formula	symmetry	case	observed	method	remark	result
trigonal Co2AlGa2 intermetallic	P-3m1, no. 164	-	-	MACE-MPA-0 (machine-learned potential)	-	Voigt–Reuss–Hill shear modulus 61.70 GPa; Hill Young's modulus EH 158.4 GPa; elastic constant C11 194.0 GPa; elastic constant C12 75.19 GPa; elastic constant C13 73.37 GPa; elastic constant C33 278.9 GPa
tetragonal FeCo2Ga intermetallic	P4/mmm, no. 123	-	-	SevenNet-0 (machine-learned potential)	-	Voigt–Reuss–Hill shear modulus 61.68 GPa; Hill Young's modulus EH 162.0 GPa; elastic constant C11 239.0 GPa; elastic constant C12 59.15 GPa; elastic constant C13 131.9 GPa; elastic constant C33 182.6 GPa
triclinic Co2NiCu4 intermetallic	P1, no. 1	-	-	EAM (force field)	-	Voigt–Reuss–Hill shear modulus 63.67 GPa; Hill Young's modulus EH 164.4 GPa; Poisson's ratio (Hill) 0.291; polycrystalline P-wave velocity 4.924 km s⁻¹; S-wave velocity of the polycrystalline material 2.674 km s⁻¹; Debye temperature ΘD from the average sound velocity 393.8 K
trigonal CuBaTeO6	P-31c, no. 163	-	-	MACE-MPA-0 (machine-learned potential)	-	Voigt–Reuss–Hill shear modulus 31.28 GPa; Hill Young's modulus EH 82.98 GPa; highest phonon frequency at q = 0 for the cell used in the calculation 620.8 cm-1; relative energy vs. P312 ordering -0.512 meV/atom; Poisson's ratio (Hill) 0.326; polycrystalline P-wave velocity 4.875 km s⁻¹
monoclinic cesium barium zinc sulfide Cs2BaZn2S4	C2/m, no. 12	-	-	PBEsol	-	Voigt–Reuss–Hill shear modulus 14.28 GPa; Hill Young's modulus EH 35.04 GPa; Poisson's ratio (Hill) 0.227; polycrystalline P-wave velocity 3.097 km s⁻¹; S-wave velocity of the polycrystalline material 1.840 km s⁻¹
tetragonal GdSb2O4Cl	P4/mmm, no. 123	-	-	PBEsol	-	Voigt–Reuss–Hill shear modulus 44.43 GPa; Hill Young's modulus EH 113.6 GPa; elastic constant C11 190.0 GPa; elastic constant C12 100.9 GPa; elastic constant C13 36.45 GPa; elastic constant C33 104.2 GPa
InAlAsSb	Pmc21	-	-	PET-OMAD-S (machine-learned potential)	-	Voigt–Reuss–Hill shear modulus 25.53 GPa; Hill Young's modulus EH 65.83 GPa; Poisson's ratio (Hill) 0.289; Vickers hardness HV from an empirical formula 3.855 GPa; polycrystalline P-wave velocity 4.170 km s⁻¹; S-wave velocity of the polycrystalline material 2.270 km s⁻¹
monoclinic manganese platinum silicide MnPtSi2	P21, no. 4	-	-	MACE-MPA-0 (machine-learned potential)	-	Voigt–Reuss–Hill shear modulus 42.77 GPa; Hill Young's modulus EH 108.3 GPa; Poisson's ratio (Hill) 0.267; polycrystalline P-wave velocity 3.703 km s⁻¹; S-wave velocity of the polycrystalline material 2.089 km s⁻¹; Debye temperature ΘD from the average sound velocity 294.5 K
hexagonal barium sulfide BaS	P63/mmc, no. 194	-	-	LDA	-	Voigt–Reuss–Hill shear modulus 24.83 GPa; Hill Young's modulus EH 63.80 GPa; elastic constant C11 71.65 GPa; elastic constant C12 38.03 GPa; elastic constant C13 29.70 GPa
hexagonal zirconium telluride Zr2Te	P63/mmc, no. 194	-	-	PET-OMat-S (machine-learned potential)	-	Voigt–Reuss–Hill shear modulus 55.52 GPa; Hill Young's modulus EH 137.1 GPa; elastic constant C11 127.6 GPa; elastic constant C12 48.63 GPa; elastic constant C13 56.87 GPa; elastic constant C33 221.9 GPa
trigonal cadmium mercury sulfide Cd2HgS3	P3m1, no. 156	-	-	r2SCAN	-	Voigt–Reuss–Hill shear modulus 16.19 GPa; Hill Young's modulus EH 44.56 GPa; elastic constant C11 87.73 GPa; elastic constant C12 49.15 GPa; elastic constant C13 43.22 GPa
cubic CaGeTe2	Fd-3m, no. 227	-	-	PET-OMAD-S (machine-learned potential)	-	Voigt–Reuss–Hill shear modulus 27.78 GPa; Hill Young's modulus EH 68.42 GPa; highest phonon frequency at q = 0 for the cell used in the calculation 201.8 cm-1; relative energy vs. R-3m ordering -0.391 meV/atom; Poisson's ratio (Hill) 0.232; polycrystalline P-wave velocity 3.878 km s⁻¹
trigonal manganese gallium silicide Mn2Ga2Si	P-3m1, no. 164	-	-	PET-OMat-S (machine-learned potential)	-	Voigt–Reuss–Hill shear modulus 50.31 GPa; Hill Young's modulus EH 130.3 GPa; elastic constant C11 165.7 GPa; elastic constant C12 93.09 GPa; elastic constant C13 50.43 GPa; elastic constant C33 235.7 GPa
monoclinic SbIn3Se6	P21/m, no. 11	-	-	SevenNet-l3i5+D3(BJ) (machine-learned potential)	-	Voigt–Reuss–Hill shear modulus 14.74 GPa; Hill Young's modulus EH 38.18 GPa; Poisson's ratio (Hill) 0.295; polycrystalline P-wave velocity 2.920 km s⁻¹; S-wave velocity of the polycrystalline material 1.573 km s⁻¹; Debye temperature ΘD from the average sound velocity 176.0 K
tetragonal ScInB2N4	I-42m, no. 121	fixed InGaB2N4 cell	-	MACE-MPA-0 (machine-learned potential)	-	Voigt–Reuss–Hill shear modulus 49.26 GPa; Hill Young's modulus EH 138.9 GPa; elastic constant C11 335.7 GPa; elastic constant C12 213.4 GPa; elastic constant C13 206.6 GPa; elastic constant C33 402.6 GPa
tetragonal Cu2ScLuO2Se2	P4mm, no. 99	-	-	PBEsol	-	Voigt–Reuss–Hill shear modulus 34.61 GPa; Hill Young's modulus EH 92.93 GPa; elastic constant C11 195.4 GPa; elastic constant C12 65.96 GPa; elastic constant C13 63.04 GPa
triclinic C20H8Br2Mn2O8S2	P-1, no. 2	-	-	rVV10	-	Voigt–Reuss–Hill shear modulus 5.67 GPa; Hill Young's modulus EH 14.95 GPa; Poisson's ratio (Hill) 0.320
LiNbO3-type TiZnO3	-	-	-	rigid-ion Morse (force field)	-	Voigt–Reuss–Hill shear modulus 105.3 GPa; Hill Young's modulus EH 269.4 GPa; elastic constant C11 355.9 GPa; elastic constant C12 132.4 GPa; elastic constant C13 122.1 GPa; elastic constant C33 359.6 GPa
monoclinic barium strontium oxide Ba2SrO3	C2/m, no. 12	chemically ordered, C2	-	rigid-ion Morse (force field)	-	Voigt–Reuss–Hill shear modulus 32.44 GPa; Hill Young's modulus EH 82.92 GPa; highest phonon frequency at q = 0 for the cell used in the calculation 431.8 cm-1; relative energy vs. Immm ordering -3.472 meV/atom; Poisson's ratio (Hill) 0.278; polycrystalline P-wave velocity 4.254 km s⁻¹
tetragonal MnNi12Ag3 intermetallic	P4/mmm, no. 123	-	-	PET-OMat-S (machine-learned potential)	-	Voigt–Reuss–Hill shear modulus 69.60 GPa; Hill Young's modulus EH 183.0 GPa; elastic constant C11 218.2 GPa; elastic constant C12 140.0 GPa; elastic constant C13 136.5 GPa; elastic constant C33 217.6 GPa
orthorhombic indium gallium aluminum arsenide InGa4AlAs6	Pmm2, no. 25	-	-	PET-MAD-S 1.6 (machine-learned potential)	-	Voigt–Reuss–Hill shear modulus 37.36 GPa; Hill Young's modulus EH 93.47 GPa; Poisson's ratio (Hill) 0.251; Vickers hardness HV from an empirical formula 5.641 GPa; polycrystalline P-wave velocity 4.705 km s⁻¹; S-wave velocity of the polycrystalline material 2.713 km s⁻¹
tetragonal Mg2Ba2AsSbF2	P4mm, no. 99	-	-	PBEsol	-	Voigt–Reuss–Hill shear modulus 26.89 GPa; Hill Young's modulus EH 67.29 GPa; elastic constant C11 95.85 GPa; elastic constant C12 18.78 GPa; elastic constant C13 32.35 GPa
tetragonal SrCuIn3 intermetallic	I4mm, no. 107	-	-	SevenNet-0 (machine-learned potential)	-	Voigt–Reuss–Hill shear modulus 10.08 GPa; Hill Young's modulus EH 27.93 GPa; elastic constant C11 55.81 GPa; elastic constant C12 31.27 GPa; elastic constant C13 35.95 GPa; elastic constant C33 48.85 GPa
trigonal potassium yttrium nickel chloride KYNiCl6	P312, no. 149	-	-	PBEsol	-	Voigt–Reuss–Hill shear modulus 7.86 GPa; Hill Young's modulus EH 20.68 GPa; elastic constant C11 39.36 GPa; elastic constant C12 18.57 GPa; elastic constant C13 13.13 GPa; elastic constant C33 17.89 GPa
orthorhombic niobium titanium nitride Nb3TiN3	Immm, no. 71	-	-	SevenNet-l3i5 (machine-learned potential)	-	Voigt–Reuss–Hill shear modulus 114.4 GPa; Hill Young's modulus EH 298.6 GPa; Poisson's ratio (Hill) 0.305; polycrystalline P-wave velocity 7.429 km s⁻¹; S-wave velocity of the polycrystalline material 3.937 km s⁻¹; Debye temperature ΘD from the average sound velocity 574.7 K
orthorhombic silver sulfide Ag2S	Cmcm, no. 63	-	Ag2S (α, monoclinic, P21/c): Debye temperature = 70 K	PET-OMAD-S (machine-learned potential)	-	Voigt–Reuss–Hill shear modulus 8.41 GPa; Hill Young's modulus EH 23.73 GPa; Poisson's ratio (Hill) 0.411; polycrystalline P-wave velocity 2.776 km s⁻¹; S-wave velocity of the polycrystalline material 1.076 km s⁻¹; Debye temperature ΘD from the average sound velocity 136.4 K
rhombohedral Ga2In3P2As3	R3m, no. 160	-	-	PET-OMat-S (machine-learned potential)	-	Voigt–Reuss–Hill shear modulus 29.87 GPa; Hill Young's modulus EH 75.91 GPa; elastic constant C11 97.99 GPa; elastic constant C12 34.95 GPa; elastic constant C13 29.52 GPa; elastic constant C33 112.6 GPa
AlSe	P63mc	on the lattice of GaSe	-	r2SCAN+D3(BJ)	-	Voigt–Reuss–Hill shear modulus 21.43 GPa; Hill Young's modulus EH 53.72 GPa; elastic constant C11 100.8 GPa; elastic constant C12 28.27 GPa; elastic constant C13 13.12 GPa
cubic indium arsenide InAs	Pa-3, no. 205	-	InAs (F-43m): shear modulus = 30.5 GPa (isotropic average), Young's modulus = 74 GPa, Poisson's ratio = 0.3	PBEsol	-	Voigt–Reuss–Hill shear modulus 26.62 GPa; Hill Young's modulus EH 68.78 GPa; elastic constant C11 89.05 GPa; elastic constant C12 38.16 GPa; elastic constant C44 27.43 GPa; Poisson's ratio (Hill) 0.292
cubic TbMn4Au intermetallic	F-43m, no. 216	-	-	PET-OMat-S (machine-learned potential)	not the ground state	Voigt–Reuss–Hill shear modulus 13.44 GPa; Hill Young's modulus EH 38.45 GPa; elastic constant C11 147.6 GPa; elastic constant C12 64.24 GPa; elastic constant C44 4.75 GPa; Poisson's ratio (Hill) 0.430
tetragonal calcium cobalt nickel silicide CaCoNiSi2	P42/mmc, no. 131	-	-	MACE-MPA-0 (machine-learned potential)	-	Voigt–Reuss–Hill shear modulus 57.17 GPa; Hill Young's modulus EH 143.6 GPa; elastic constant C11 181.7 GPa; elastic constant C12 45.73 GPa; elastic constant C13 68.98 GPa; elastic constant C33 150.3 GPa
Zn2Al2N2SO	Pm	on the lattice of Zn2Ga2N2SO	-	SevenNet-l3i5 (machine-learned potential)	-	Voigt–Reuss–Hill shear modulus 32.27 GPa; Hill Young's modulus EH 85.49 GPa; Poisson's ratio (Hill) 0.325; polycrystalline P-wave velocity 5.634 km s⁻¹; S-wave velocity of the polycrystalline material 2.872 km s⁻¹; Debye temperature ΘD from the average sound velocity 399.1 K